Simulation summary

Task: estimate the r2SCAN+rVV10 result for the reaction I(g) → I(surface) on bare Au(100) following iodine adsorption, 11.9 × 10¹⁴ cm⁻² I added (1.34 nm² cell) (remark: this method missed its lab check; a lower structure may exist; a rebuilt layer, which a real surface needn't reach).
Answer: mean reaction energy between zero coverage and this coverage -1.91 eV

Q: What does HSE06//r2SCAN+rVV10 give for the reaction 1/2 H2(g) → H(surface) on H-covered InP(110) at a coverage of 12.2 H atoms/nm², starting from the clean surface (1.47 nm² cell) (remark: r2SCAN+rVV10 missed its lab check on metals; a rebuilt layer, which a real surface needn't reach)?
A: The mean reaction energy between 10.9 nm⁻² and this coverage is 0.37 eV.

Task: estimate the r2SCAN+rVV10 result for the reaction H(surface) + HCl(g) → Cl(surface) + H2(g) on 4H-SiC(0001̄) (top C atoms each bonded to one H) after replacing 12.2 H/nm² with Cl (0.98 nm² cell) (remark: this method missed its lab check on metals; a rebuilt layer, which a real surface needn't reach; on the hexagonally stacked one of this polytype's two terraces).
Answer: mean reaction energy between zero coverage and this coverage 0.73 eV and mean reaction energy between 9.2 nm⁻² and this coverage 0.06 eV

Task: estimate the rev-vdW-DF2//r2SCAN+rVV10 result for the reaction HF(g) → F(surface) + 1/2 H2(g) on reconstructed C54 TiSi₂(001) slab with 23.0 F per nm² adsorbed (1.57 nm² cell) (remark: not checked against measurements; a rebuilt layer, which a real surface needn't reach; r2SCAN+rVV10's magnetism here may be an artefact).
Answer: mean reaction energy between zero coverage and this coverage -1.33 eV

Q: What does rev-vdW-DF2//r2SCAN+rVV10 give for the reaction O(g) → O(surface) on 0.7 O per nm² adsorbed on fully H-capped Ge(110) (one H on every topmost Ge) (1.36 nm² cell) (remark: r2SCAN+rVV10 missed its lab check on metals)?
A: The mean reaction energy between zero coverage and this coverage is -5.60 eV.

Task: estimate the r2SCAN+rVV10 result for the reaction O(surface) + Br2(g) → 2 Br(surface) + 1/2 O2(g) on surface obtained from bare rutile GeO₂(110) by removing 1.9 O per nm² and incorporating 2 Br for every O lost (1.07 nm² cell) (remark: not checked against measurements; sensitive to the slab's thickness).
Answer: mean reaction energy between zero coverage and this coverage 0.14 eV

Q: What does rev-vdW-DF2//r2SCAN+rVV10 give for the reaction O(surface) + 2 HF(g) → 2 F(surface) + H2O(g) on surface obtained from bare rutile SnO₂(110) by removing 1.6 O per nm² and incorporating 2 F for every O lost (1.29 nm² cell) (remark: not checked against measurements; sensitive to the slab's thickness)?
A: The mean reaction energy between zero coverage and this coverage is -1.84 eV and the mean reaction energy between 0.8 nm⁻² and this coverage is -1.88 eV.

Task: estimate the HSE06//r2SCAN+rVV10 result for the reaction Br(g) → Br(surface) on originally adsorbate-free Si(111) in the (2×2) adatom/rest-atom reconstruction, with 3.9 Br nm⁻² added by adsorption (1.53 nm² cell) (remark: r2SCAN+rVV10 missed its lab check on metals).
Answer: mean reaction energy between zero coverage and this coverage -3.45 eV

Q: What does rev-vdW-DF2//r2SCAN+rVV10 give for the reaction NH3(g) → N(surface) + 3/2 H2(g) on initially bare Ag(111), after adsorbing 6.9 N per nm² (0.86 nm² cell) (remark: r2SCAN+rVV10 missed its lab check; a rebuilt layer, which a real surface needn't reach)?
A: The mean reaction energy between zero coverage and this coverage is 3.32 eV.

Task: estimate the r2SCAN+rVV10 result for the reaction O(surface) + 2 HF(g) → 2 F(surface) + H2O(g) on α-quartz SiO₂(0001) with 9.7 F per nm², after replacing 4.2 O per nm² by 2 F each (1.44 nm² cell) (remark: not checked against measurements).
Answer: mean reaction energy between zero coverage and this coverage -0.85 eV and mean reaction energy between 2.8 nm⁻² and this coverage -0.90 eV

Q: What does RPA@PBEsol//r2SCAN+rVV10 give for the reaction HF(g) → HF(surface, split or whole) on initially bare α-MoO3(010), after adsorbing 5.4 HF per nm² (1.29 nm² cell) (remark: not checked against measurements; a rebuilt layer, which a real surface needn't reach; the slab may be too thin)?
A: The mean reaction energy between zero coverage and this coverage is -0.31 eV.

Q: What does rev-vdW-DF2//r2SCAN+rVV10 give for the reaction 1/2 Br2(g) → Br(surface) on bare Ru(101̄0) following bromine adsorption, 13.1 × 10¹⁴ cm⁻² Br added (0.92 nm² cell) (remark: r2SCAN+rVV10 missed its lab check; a rebuilt layer, which a real surface needn't reach; its electronic state is in doubt; r2SCAN+rVV10's magnetism here may be an artefact)?
A: The mean reaction energy between zero coverage and this coverage is -1.47 eV and the mean reaction energy between 8.7 nm⁻² and this coverage is -0.09 eV.

Task: estimate the r2SCAN+rVV10 result for the reaction HF(g) → HF(surface, split or whole) on hydroxylated α-Al2O3(1-102), with 4.1 terminal OH and 4.1 bridging OH per nm², after adsorbing 3.3 HF per nm² (1.22 nm² cell) (remark: not checked against measurements; the starting surface has a lower form).
Answer: mean reaction energy between zero coverage and this coverage -2.49 eV and mean reaction energy between 1.6 nm⁻² and this coverage -2.36 eV

Task: estimate the RPBE//r2SCAN+rVV10 result for the reaction HF(g) → HF(surface, split or whole) on tetragonal SrTiO₃(001) with TiO₂ termination, initially bare, after uptake of 2.5 HF/nm² (1.21 nm² cell) (remark: not checked against measurements; a rebuilt layer, which a real surface needn't reach).
Answer: mean reaction energy between zero coverage and this coverage -1.52 eV and mean reaction energy between 0.8 nm⁻² and this coverage -1.47 eV

Task: estimate the rev-vdW-DF2//r2SCAN+rVV10 result for the reaction 1/2 H2(g) → H(surface) on β-Si₃N₄(101̄0) slab, initially unpassivated, carrying adsorbed hydrogen at an areal density of 4.5 atoms/nm² (1.32 nm² cell) (remark: not checked against measurements; a rebuilt layer, which a real surface needn't reach).
Answer: mean reaction energy between zero coverage and this coverage -1.58 eV and mean reaction energy between 3.0 nm⁻² and this coverage -1.62 eV

Q: What does r2SCAN+rVV10 give for the reaction HCl(g) → Cl(surface) + 1/2 H2(g) on W(110), with half a layer of O in threefold hollows (2×1), after adsorbing 10.6 Cl per nm² (1.13 nm² cell) (remark: this method missed its lab check; a rebuilt layer, which a real surface needn't reach)?
A: The mean reaction energy between zero coverage and this coverage is -0.80 eV.

Q: What does HSE06//r2SCAN+rVV10 give for the reaction F(g) → F(surface) on F-covered GaAs(110) at a coverage of 13.3 F atoms/nm², starting from the clean surface (1.35 nm² cell) (remark: r2SCAN+rVV10 missed its lab check on metals; a rebuilt layer, which a real surface needn't reach)?
A: The mean reaction energy between zero coverage and this coverage is -4.12 eV.

Q: What does rev-vdW-DF2//r2SCAN+rVV10 give for the reaction HF(g) → F(surface) + 1/2 H2(g) on F-covered ZrN(100) at a coverage of 28.6 F atoms/nm², starting from the clean surface (0.84 nm² cell) (remark: not checked against measurements; a rebuilt layer, which a real surface needn't reach; its electronic state is in doubt; the slab may be too thin)?
A: The mean reaction energy between zero coverage and this coverage is -1.33 eV.

Task: estimate the RPBE//r2SCAN+rVV10 result for the reaction 1/2 S2(g) → S(surface) on initially bare Rh(100), after adsorbing 10.5 S per nm² (1.15 nm² cell) (remark: r2SCAN+rVV10 missed its lab check; a rebuilt layer, which a real surface needn't reach; r2SCAN+rVV10's magnetism here may be an artefact).
Answer: mean reaction energy between zero coverage and this coverage -2.08 eV and mean reaction energy between 7.0 nm⁻² and this coverage -0.41 eV

Task: estimate the rev-vdW-DF2//r2SCAN+rVV10 result for the reaction H2S(g) → S(surface) + H2(g) on S-covered TiN(100) at a coverage of 11.2 S atoms/nm², starting from the clean surface (0.71 nm² cell) (remark: not checked against measurements; a rebuilt layer, which a real surface needn't reach).
Answer: mean reaction energy between zero coverage and this coverage -0.30 eV

Q: What does rev-vdW-DF2//r2SCAN+rVV10 give for the reaction H(surface) + HBr(g) → Br(surface) + H2(g) on diamond(100)-(2×1), with one H on each dimer atom, after replacing 1.0 H per nm² by Br (1.01 nm² cell) (remark: r2SCAN+rVV10 missed its lab check on metals)?
A: The mean reaction energy between zero coverage and this coverage is 0.48 eV.

Q: What does r2SCAN+rVV10 give for the reaction Cl(g) → Cl(surface) on bare Pd(111) following chlorine adsorption, 5.1 × 10¹⁴ cm⁻² Cl added (0.79 nm² cell) (remark: this method missed its lab check; its electronic state is in doubt; r2SCAN+rVV10's magnetism here may be an artefact)?
A: The mean reaction energy between zero coverage and this coverage is -3.37 eV.

Task: estimate the r2SCAN+rVV10 result for the reaction NH2(surface) + HF(g) → F(surface) + NH3(g) on GaN(10-10), with one NH2 on each top Ga and one H on each top N, after replacing 4.1 NH2 per nm² by F (0.99 nm² cell) (remark: not checked against measurements).
Answer: mean reaction energy between zero coverage and this coverage -0.87 eV and mean reaction energy between 2.0 nm⁻² and this coverage -0.76 eV

Task: estimate the RPBE//r2SCAN+rVV10 result for the reaction OH(surface) + 1/2 Br2(g) → Br(surface) + 1/2 O2(g) + 1/2 H2(g) on hydroxylated MgO(111), with 13.1 bridging OH per nm², after replacing 9.8 OH per nm² by Br (0.92 nm² cell) (remark: not checked against measurements; a rebuilt layer, which a real surface needn't reach).
Answer: mean reaction energy between zero coverage and this coverage 2.07 eV